DFT results

r²SCAN gives Nb2CoAl8 [P4/mmm] a resistivity from phonons at 300 K (in the basal plane) of 29.85 μΩ cm, a resistivity from phonons at 300 K (along c) of 43.29 μΩ cm, an electron-phonon coupling constant λ of 0.708 and an electrons' mean free path at 300 K of 4.850 nm. PBEsol predicts that Ti₂Rh [I4/mmm, No. 139] has a resistivity from phonons at 300 K (in the basal plane) of 8.237 μΩ cm, a resistivity from phonons at 300 K (along c) of 14.68 μΩ cm, an electron-phonon coupling constant λ of 0.159 and an electrons' mean free path at 300 K of 15.43 nm. PBEsol gives GaBNSb [P3m1, No. 156] (+2.4% equibiaxial strain in (0001)) a resistivity from phonons at 300 K (in the basal plane) of 41.34 μΩ cm, a resistivity from phonons at 300 K (along c) of 107.4 μΩ cm, an electron-phonon coupling constant λ of 0.369 and an electrons' mean free path at 300 K of 8.033 nm. r²SCAN predicts that HfWRuC [P6̄m2, No. 187] has a resistivity from phonons at 300 K (in the basal plane) of 26.00 μΩ cm, a resistivity from phonons at 300 K (along c) of 104.3 μΩ cm, an electron-phonon coupling constant λ of 0.522 and an electrons' mean free path at 300 K of 4.260 nm. PBEsol predicts that BaNiGa₂ [R3̄m, No. 166] has a resistivity from phonons at 300 K (in the basal plane) of 26.98 μΩ cm, a resistivity from phonons at 300 K (along c) of 92.16 μΩ cm, an electron-phonon coupling constant λ of 0.738 and an electrons' mean free path at 300 K of 3.979 nm. r²SCAN gives LaPtCu₄ [P6̄m2, No. 187] (at the lattice parameters of SrPtCu₄) a resistivity from phonons at 300 K (in the basal plane) of 31.23 μΩ cm, a resistivity from phonons at 300 K (along c) of 14.11 μΩ cm, an electron-phonon coupling constant λ of 0.334 and an electrons' mean free path at 300 K of 6.804 nm. r²SCAN gives HfRu₄Zn₂Ge [P4/mmm, No. 123] a resistivity from phonons at 300 K (in the basal plane) of 20.62 μΩ cm, a resistivity from phonons at 300 K (along c) of 26.46 μΩ cm, an electron-phonon coupling constant λ of 0.400 and an electrons' mean free path at 300 K of 4.186 nm. PBEsol predicts that IrAl₃ [P3̄m1, No. 164] has a resistivity from phonons at 300 K (in the basal plane) of 11.13 μΩ cm, a resistivity from phonons at 300 K (along c) of 11.60 μΩ cm, an electron-phonon coupling constant λ of 0.446 and an electrons' mean free path at 300 K of 10.07 nm. r²SCAN gives Ta₂Rh [I4/mcm, No. 140] a resistivity from phonons at 300 K (in the basal plane) of 70.01 μΩ cm, a resistivity from phonons at 300 K (along c) of 54.48 μΩ cm, an electron-phonon coupling constant λ of 0.571 and an electrons' mean free path at 300 K of 2.573 nm. PBEsol predicts that WNi₂Au [P4/mmm, No. 123] (at the lattice parameters of WNi₂Cu) has a resistivity from phonons at 300 K (in the basal plane) of 7.119 μΩ cm, a resistivity from phonons at 300 K (along c) of 8.146 μΩ cm, an electron-phonon coupling constant λ of 0.246 and an electrons' mean free path at 300 K of 13.23 nm. r²SCAN predicts that W₄Ti₂C₃Si₃ [P3m1, No. 156] has a resistivity from phonons at 300 K (in the basal plane) of 70.56 μΩ cm, a resistivity from phonons at 300 K (along c) of 1707 μΩ cm, an electron-phonon coupling constant λ of 0.817 and an electrons' mean free path at 300 K of 2.520 nm. r²SCAN predicts that Ru [R-3m] has a resistivity from phonons at 300 K (in the basal plane) of 9.643 μΩ cm, a resistivity from phonons at 300 K (along c) of 20.56 μΩ cm, an electron-phonon coupling constant λ of 0.630 and an electrons' mean free path at 300 K of 5.894 nm. Experiment gives Ru (P63/mmc) an electron–phonon coupling constant of 0.38 (by McMillan's formula). Experiment gives Ru (hcp, P63/mmc) a resistivity of 5.73 μΩ cm (along c, 293 K). Experiment gives Ru (hexagonal, P63/mmc) a resistivity of 7.3 μΩ cm (single crystal, in the basal plane, 298 K). r²SCAN gives Sc₄HfRu [P4/mmm, No. 123] a resistivity from phonons at 300 K (in the basal plane) of 76.44 μΩ cm, a resistivity from phonons at 300 K (along c) of 157.3 μΩ cm, an electron-phonon coupling constant λ of 0.620 and an electrons' mean free path at 300 K of 2.896 nm. r²SCAN predicts that SrY3Zn2 [P4/mmm] (on the lattice of SrCa3Zn2) has a resistivity from phonons at 300 K (in the basal plane) of 84.43 μΩ cm, a resistivity from phonons at 300 K (along c) of 145.0 μΩ cm, an electron-phonon coupling constant λ of 0.717 and an electrons' mean free path at 300 K of 1.815 nm. r²SCAN predicts that CuGaZn [P4/nmm] (on the lattice of CuGaAl) has a resistivity from phonons at 300 K (in the basal plane) of 6.229 μΩ cm, a resistivity from phonons at 300 K (along c) of 7.462 μΩ cm, an electron-phonon coupling constant λ of 0.479 and an electrons' mean free path at 300 K of 12.55 nm. r²SCAN predicts that ordered Hf₀.₅Ti₁.₅CAs [P3m1, No. 156] has a resistivity from phonons at 300 K (in the basal plane) of 47.23 μΩ cm, a resistivity from phonons at 300 K (along c) of 59.57 μΩ cm, an electron-phonon coupling constant λ of 0.750 and an electrons' mean free path at 300 K of 2.658 nm. r²SCAN gives Hf₂ZrN₂ [R3̄m, No. 166] a resistivity from phonons at 300 K (in the basal plane) of 43.43 μΩ cm, a resistivity from phonons at 300 K (along c) of 22.07 μΩ cm, an electron-phonon coupling constant λ of 0.340 and an electrons' mean free path at 300 K of 6.640 nm. r²SCAN gives BaPdP [P6₃/mmc, No. 194] (at the lattice parameters of BaCuP) a resistivity from phonons at 300 K (in the basal plane) of 21.36 μΩ cm, an electron-phonon coupling constant λ of 0.477 and an electrons' mean free path at 300 K of 5.564 nm. r²SCAN predicts that HfNbCSn [P6̄m2, No. 187] has a resistivity from phonons at 300 K (in the basal plane) of 31.23 μΩ cm, a resistivity from phonons at 300 K (along c) of 98.72 μΩ cm, an electron-phonon coupling constant λ of 0.898 and an electrons' mean free path at 300 K of 3.825 nm. PBEsol predicts that BaAl₂Si₂ [P3̄m1, No. 164] (remark: doubtful) has a resistivity from phonons at 300 K (in the basal plane) of 47.66 μΩ cm, a resistivity from phonons at 300 K (along c) of 139.2 μΩ cm, an electron-phonon coupling constant λ of 0.258 and an electrons' mean free path at 300 K of 9.119 nm. r²SCAN gives ZrTaAlC [P6̄m2, No. 187] a resistivity from phonons at 300 K (in the basal plane) of 34.56 μΩ cm, a resistivity from phonons at 300 K (along c) of 55.34 μΩ cm, an electron-phonon coupling constant λ of 0.521 and an electrons' mean free path at 300 K of 5.452 nm. r²SCAN predicts that TaSi2C3 [I-4m2] has a resistivity from phonons at 300 K (in the basal plane) of 65.31 μΩ cm, a resistivity from phonons at 300 K (along c) of 200.2 μΩ cm, an electron-phonon coupling constant λ of 0.945 and an electrons' mean free path at 300 K of 2.261 nm. r²SCAN predicts that NbZnIn2 [P4/mmm] has a resistivity from phonons at 300 K (in the basal plane) of 40.78 μΩ cm, a resistivity from phonons at 300 K (along c) of 38.37 μΩ cm, an electron-phonon coupling constant λ of 0.779 and an electrons' mean free path at 300 K of 4.062 nm. r²SCAN gives Y2Pt3Cu [R-3m] a resistivity from phonons at 300 K (in the basal plane) of 34.42 μΩ cm, a resistivity from phonons at 300 K (along c) of 16.94 μΩ cm, an electron-phonon coupling constant λ of 0.339 and an electrons' mean free path at 300 K of 5.908 nm.